{"compound": "BAs (F-43m) with Sn on 1.56% of the B sites (5.7×10²⁰ cm⁻³)", "system": "periodic array of neutral dopants, at the undoped r2SCAN lattice, no spin-orbit coupling", "method": "r²SCAN", "remark": "the same calculation in HSE06 missed its lab check", "Fermi level position with respect to the valence band edge (EF − Ev) [eV]": 1.479, "electron optical effective mass [mₑ]": 0.335, "intraband plasma frequency [eV]": 1.53}
{"compound": "aluminum (110) (clean starting surface, added fluorine coverage 8.9 nm⁻²)", "system": "recoil ejection of AlF from the surface, recoil of 6.032 eV along the outward normal given to the entire AlF group with the ligands it shares with neighbours, 7 Al–Al and 1 F–Al surface bonds, Al 4.31 Å beneath the top atom, cell area 0.90 nm², 0 K, one trajectory", "method": "r2SCAN molecular dynamics", "sphere-integrated magnetic moment on the AlF fragment after 206.67 fs [μB]": 0.00, "sphere-integrated magnetic moment on the AlF fragment after 321.09 fs [μB]": 0.00, "sphere-integrated magnetic moment on the AlF fragment after 422.43 fs [μB]": 0.00, "sphere-integrated magnetic moment on the AlF fragment after 474.73 fs [μB]": 0.00, "sphere-integrated magnetic moment on the AlF fragment after 517.23 fs [μB]": 0.00, "sphere-integrated magnetic moment on the AlF fragment after 559.73 fs [μB]": 0.00}
{"compound": "aqueous [Pd(C3H2O4)(OH)(H2O)]⁻", "system": "square planar, singlet, ligand bound by 2 carboxyl O; ligand, in any protonation state: malonate", "method": "B3LYP-D4/C-PCM with 12 explicit outer waters", "mean length of the Pd–O bonds to the ligand's carboxyl donors [Å]": 2.024, "mean Pd–O(hydroxido) bond length [Å]": 1.993, "mean Pd–O(H2O) bond length [Å]": 2.073, "nHB donated to outer-shell waters": 3, "number of solute–outer water hydrogen bonds with the solute as acceptor": 7}
{"compound": "wurtzite gallium mononitride", "system": "Mn–Sn defect pair (Mn_{Ga}–Sn_{Ga}), charge +1, spin 2, about C1 symmetry, nucleus: Ga with 4 N at 1.94 to 1.95 Å, 3.18 Å from the atom with the most spin", "method": "DD-PBE0 on HSE06 geometries", "remark": "the isotropic part lacks core polarization", "gallium-69 contact hyperfine constant [MHz]": 17.0, "⁶⁹Ga anisotropic hyperfine parameter b (A∥ = a + 2b) [MHz]": 1.27}
{"compound": "reconstructed F-terminated amorphous SiO2", "system": "one impact of a neutral 35 eV Ar atom, incident along the normal, aimed at a point 0.1 Å from the highest atom, which is F, on a line that passes 0.10 Å from F 0.8 Å above the top and 1.02 Å from Si 0.4 Å below the top, slab at 0 K", "method": "r2SCAN molecular dynamics", "remark": "the total energy wasn't well conserved; one trajectory, not a mean; a learned potential made the glass", "maximum E_recoil over all O atoms of the slab [eV]": 2.94, "maximum E_recoil over all Si atoms of the slab [eV]": 5.76, "maximum E_recoil over all F atoms of the slab [eV]": 18.26}
{"compound": "pristine Cu(111)", "system": "C atom (in C11H10Co2O5; bonded to O and Co, and to Cu of the surface; C-O 1.16 Å, C-Co 1.76 Å, C-surface Cu 2.19 Å; one of 2 alike) of the adsorbed product of the step CCTBA → CO* + C11H10Co2O5* (CCTBA dissociates at its Co-C bond), adsorption density 1.14 nm⁻²", "method": "RPBE ΔSCF on r2SCAN+rVV10 geometries", "remark": "not checked against measurements; the product may have lower forms", "core-level C 1s binding-energy shift (relative to C bonded to O and Co in gaseous CCTBA, a mean over 6 such atoms, after adding the adsorbate-free surface's work function) [eV]": -2.49}
{"compound": "gas-phase protolysis MoH2(EtCp)2 + HI → MoH(EtCp)2I + H2", "method": "ωB97X-D3(BJ)", "Mo–H interatomic distance for the bond that reacts in the first reactant [Å]": 1.67, "Mayer bond order of the reacting Mo-H bond in the first reactant": 0.84, "Mo partial charge in the first reactant (Hirshfeld scheme) [e]": 0.35, "H–I bond length (reacting bond, second reactant) [Å]": 1.61, "BO_Mayer(H–I) of the reacting bond in reactant 2": 0.99}
{"compound": "amorphous Ga-Zn oxide (Ga:Zn = 2:1)", "system": "O atom (bonded to 3 Ga and 1 Zn; to 2 Ga and 1 Zn without the defect; 3.05 Å from the defect) at an O vacancy (charge 0; the missing O was bonded to 2 Ga and 1 Zn; nearest metals Ga at 1.4 Å, Zn at 1.7 Å, Ga at 1.8 Å, Zn at 3.3 Å and Ga at 3.5 Å)", "method": "HSE06 on r2SCAN geometries", "remark": "such values missed their lab check; a learned potential made the glass", "C_Q(¹⁷O) [MHz]": 2.66}